When the reactant complex of the gas-phase addition MoO2I2 + N2H4 → MoO(NH2NH)(OH)I2 (singlet) is calculated with ωB97X-D3(BJ), the S_rel (298 K, 1 bar, separated reactants as zero) is -167.8 J/(mol K) and the Hirshfeld charge of the first reactant fragment is -0.27 e.

We ran HSE06-D3//r²SCAN+rVV10 on GaMe3 adsorbed on fluorinated wurtzite ZnO(10-10), with 11.9 F per nm² (coverage 0.75 per nm², reacted: split into GaC2H6 (on F and O) and CH3 (on Zn), 1 Ga-C bond opened) (remark: not checked against measurements; the surface is metastable, as it has a lower form; other products may be lower) and found that its E_ads for reactive adsorption from the gas phase (negative if exothermic) is -1.46 eV.

When an O atom (bonded to 1 In and 3 Zn at 1.93 to 2.33 Å) in amorphous InGaZnO4 (non-defective cell, melt-quench realization 5) is calculated with LAK on r²SCAN geometries (remark: such values missed their lab check; a learned potential made the glass), the NQCC C_Q for ¹⁷O is 2.71 MHz.

When SiH3N(C(CH3)(NCH(CH3)2))(CH(CH3)2) adsorbed on the Si-terminated NiSi2(111) surface is calculated with rev-vdW-DF2, the ΔZPVE on adsorption is 0 eV, the total net Bader charge summed over the adsorbate atoms is -0.05 e, the ΔΦ upon adsorption (1 adsorbate per 1.54 nm²) is -0.29 eV and the maximum harmonic vibrational wavenumber of the adsorbate is 3033 1/cm.

We ran PBE0-D3(BJ)//ωB97X-D3(BJ) on the gas-phase dissociative electron attachment e⁻ + SiMe(OMe) → Si(OMe) + CH3⁻ (remark: not checked against measurements) and found that its thermochemical threshold at 0 K is 3.14 eV.

When CH3CH2I* → CH2CH2I* + H* on EtCp-precovered Ru(0001) (1.9 EtCp/nm²) (lateral cell area: 1.59 nm²) is calculated with rev-vdW-DF2 (remark: this method missed its lab check on clean surfaces' barriers; any barrier to entering the layer is left out; the saddle is mainly another motion than the bond's breaking; a reactant or product has no intact minimum; further bonds break past the saddle), the TS energy vs. gas-phase reactant is -1.16 eV.

When Ta on Sn's site in rutile SnO2 (P42/mnm) (charge +1, no free-carrier scattering, 1e20 defects/cm³, averaged over directions) is calculated with r²SCAN + T-matrix and Boltzmann transport (remark: this method missed its lab check on dopants that give free carriers; the defect's scattering is probably a little low), the lattice thermal conductivity at 300 K with a boundary scattering length of 20 nm is 10.7 W/(m·K), the lattice thermal conductivity at 300 K with a boundary scattering length of 100 nm is 19.1 W/(m·K) and the lattice thermal conductivity at 300 K with a boundary scattering length of 1000 nm is 29.2 W/(m·K).

We ran LDA on NaCl-type AlN with Sc substituting 41.7% of the cations (zero external stress, random alloy modelled by one Al28Sc20N48 SQS) and found that its lattice parameter a is 4.213 angstrom.

When rutile TiO2 with 1 Sb for Ti and 1 N for O in 8 formula units (lowest arrangement found, stress-free, space group Imm2, the ideal rutile cell's axes a ≤ b, single domain at 0 K and fixed strain) is calculated with LDA (remark: the same calculation in r2SCAN+rVV10 missed its lab check; functionals disagree on how polar it is; undoped rutile TiO2 comes out much too soft), the effective dielectric constant along the c axis over a ±1 MV/cm field range is 150, the induced polarisation along the c axis at 1 MV/cm is 13.22 μC/cm² and the energy storage density at 1 MV/cm along c is 6.27 J/cm³.

When the gas-phase dissociation InMe(acac)⁻ → In(acac)⁻ + CH3 (acac: acetylacetonato) is calculated with ωB97M-V//ωB97X-D3(BJ) (remark: not checked against measurements), the dissociation energy D_0 is 2.31 eV.

We ran PW6B95-D3(BJ)//ωB97X-D3(BJ) on the gas-phase oxidative addition Ir(C2H4)Cp + H2 → IrH2(C2H4)Cp (remark: the same calculation in ωB97M-V missed its lab check on transition metals' reaction enthalpies) and found that its enthalpy change of the reaction at 298 K is -168.6 kJ mol⁻¹.

When AlHF on the Al/Co-terminated (110) surface of CoAl is calculated with optB88-vdW//rev-vdW-DF2 (remark: the same calculation in rev-vdW-DF2 missed its lab check), the energy of formation from Al(s) and HF(g) is -3.43 eV.